| crystal | space group | system | method | remark | E_form [eV] |
|---|---|---|---|---|---|
| titanium molybdenum nitride (Ti₄MoN₅) | C2/m, monoclinic | Va_N× (next to 2 Mo and 4 Ti), 30-atom supercell, elemental reference states | DFT (r2SCAN) | - | 1.97 |
| ordered NaAgSe₀.₂₅S₀.₂₅Te₀.₅ | I4mm, tetragonal | Va_Na× (next to 4 Ag, 1 Se and 4 Te), 24-atom supercell, elemental reference states | DFT (PBEsol) | - | 1.80 |
| Al2PAs | P3m1 | neutral As-on-Al antisite (next to 1 As and 3 P), 32-atom cell, from the pure elements | SevenNet-l3i5 (machine-learned potential) | - | 1.80 |
| beryllium nickel silicide (Be₄NiSi) | F4̄3m, cubic | Be_Ni×, 24-atom supercell, elemental reference states | DFT-LDA | doubtful: it includes the strain energy of another functional's geometry | 2.18 |
| rock-salt NaCl | Fm-3m | neutral Cu interstitial, 32-atom cell, Na-rich | MACE-MPA-0 (machine-learned potential) | - | 2.37 |
| Mg3Sb2 | P-3m1 | neutral Cu interstitial, 30-atom cell, Sb-rich | TPSS | doubtful: it includes the strain energy of another functional's geometry | 1.04 |
| ordered In₀.₅Ga₀.₂₅Al₀.₂₅N | P3m1, trigonal | Va_N× (next to 3 Al and 1 Ga), 32-atom supercell, elemental reference states | DFT-LDA | doubtful: it includes the strain energy of another functional's geometry | 4.49 |
| HP3-SiS₂ | - | S_Si×, 24-atom supercell, Si-rich conditions | DFT (PBEsol) | doubtful | 4.73 |
| Bi1 Sb1 Se1 Te2 | P1, triclinic | Va_Bi× (next to 1 Se and 5 Te), 30-atom supercell, elemental reference states | PBE+D3(BJ) | - | 1.84 |
| GeSi4C | P3m1 | neutral Si vacancy (site 3 of 4), 24-atom cell, from the pure elements | DFT (PBE) | doubtful: it includes the strain energy of another functional's geometry | 2.23 |
| ordered Hf₀.₂₅Zr₀.₂₅Ti₀.₅O₂ | Pm, monoclinic | Va_O× (site 5 of 8), 24-atom supercell, elemental reference states | MACE-MPA-0 (machine-learned potential) | doubtful | 5.04 |
| intermetallic RuIr | P4/mmm, tetragonal | Va_Ir×, 32-atom supercell, Ru-rich conditions | DFT (PBE) | - | 2.81 |
| indium aluminum phosphide (InAl₅P₆) | P3m1, trigonal | Va_P× (site 2 of 6), 48-atom supercell, elemental reference states | DFT (PBEsol) | - | 3.89 |
| ordered Ge₁.₅Si₁.₅N₄ | R3, rhombohedral | Geᵢ×, 28-atom supercell, elemental reference states | DFT-LDA | doubtful: it includes the strain energy of another functional's geometry | 7.45 |
| Ge1 Si11 | P3m1, trigonal | Va_Si× (site 3 of 11), 48-atom supercell, Si-rich conditions | DFT (PBEsol) | doubtful | 3.12 |
| intermetallic AuCuSn₂ | P6̄m2, hexagonal | Va_Au×, 32-atom supercell, elemental reference states | DFT (r2SCAN) | - | 0.78 |